Calculations on Li2Sr6Cr2ON8 (P-1) with r²SCAN shifted to the HSE06 gap yield a long-wavelength index of refraction of 2.35, an ε_inf of 5.52, a 589 nm refractive index of 2.53, a long-wavelength Δn of 0.045, a birefringence (λ = 589 nm) of 0.068 and an Abbe's number of 8.0.
Calculations on Ba2HCl2F (P4/nmm) with r²SCAN shifted to the HSE06 gap yield a long-wavelength index of refraction of 1.76, an ε_inf of 3.09, a 589 nm refractive index of 1.79, a long-wavelength Δn of 0.007, a birefringence (λ = 589 nm) of 0.007 and an Abbe's number of 40.
Calculations on NbHS2 (R3m) with r²SCAN+rVV10 shifted to the HSE06 gap yield a long-wavelength index of refraction of 3.12, an ε_inf of 9.73, a 589 nm refractive index of 3.44, a long-wavelength Δn of 0.374, a birefringence (λ = 589 nm) of 0.521 and an energy at which direct absorption first reaches 1 per micrometre of 2.75 eV.
Calculations on Ruddlesden–Popper Ho2Ti2O5S2 with r²SCAN shifted to the HSE06 gap yield a long-wavelength index of refraction of 2.38, an ε_inf of 5.69, a 589 nm refractive index of 2.51, a long-wavelength Δn of 0.050, a birefringence (λ = 589 nm) of 0.072 and an energy at which direct absorption first reaches 1 per micrometre of 2.75 eV.
With r²SCAN+rVV10 shifted to the HSE06 gap, we obtain for Rb2InP (Amm2) a long-wavelength index of refraction of 2.88, an ε_inf of 8.27, a 589 nm refractive index of 2.63, a long-wavelength Δn of 0.592, a birefringence (λ = 589 nm) of 0.853 and an energy at which direct absorption first reaches 1 per micrometre of 0.74 eV.
Calculations on NaLiCu2F8 (I422) with r²SCAN shifted to the HSE06 gap yield a long-wavelength index of refraction of 1.66, an ε_inf of 2.75, a 589 nm refractive index of 1.70, a long-wavelength Δn of 0.148, a birefringence (λ = 589 nm) of 0.166 and an Abbe's number of 20.
With r²SCAN shifted to the HSE06 gap + SOC, we obtain for Rb2TlCl3 (Immm) a long-wavelength index of refraction of 1.73, an ε_inf of 3.00, a 589 nm refractive index of 1.77, a long-wavelength Δn of 0.026, a birefringence (λ = 589 nm) of 0.036 and an Abbe's number of 24.
When NH6PO4 (I-42d) is measured, the refractive index is 1.48 (at 546 nm) and the size of the birefringence is 0.045 (single crystal). With r²SCAN shifted to the HSE06 gap, we obtain for NH6PO4 (I-42d) a long-wavelength index of refraction of 1.52, an ε_inf of 2.30, a 589 nm refractive index of 1.53, a long-wavelength Δn of 0.061, a birefringence (λ = 589 nm) of 0.062 and an Abbe's number of 86.
Calculations on SrHfV2O8 (C2/m) with r²SCAN shifted to the HSE06 gap yield a long-wavelength index of refraction of 1.94, an ε_inf of 3.75, a 589 nm refractive index of 1.98, a long-wavelength Δn of 0.063, a birefringence (λ = 589 nm) of 0.064 and an Abbe's number of 27.
Calculations on SnF2 (Cc) with r²SCAN+rVV10 shifted to the HSE06 gap yield a long-wavelength index of refraction of 1.88, an ε_inf of 3.52, a 589 nm refractive index of 1.94, a long-wavelength Δn of 0.073, a birefringence (λ = 589 nm) of 0.089 and an Abbe's number of 19.
With r²SCAN shifted to the HSE06 gap, we obtain for Ag2TiF7 (C2/c) a long-wavelength index of refraction of 2.65, an ε_inf of 7.04, a 589 nm refractive index of 1.41, a long-wavelength Δn of 2.012, a birefringence (λ = 589 nm) of 1.260 and an energy at which direct absorption first reaches 1 per micrometre of 1.00 eV.
With r²SCAN+rVV10 shifted to the HSE06 gap, we obtain for LiAgNpBr6 (P-31c) a long-wavelength index of refraction of 2.04, an ε_inf of 4.15, a 589 nm refractive index of 2.15, a long-wavelength Δn of 0.004, a birefringence (λ = 589 nm) of 0.002 and an energy at which direct absorption first reaches 1 per micrometre of 2.61 eV.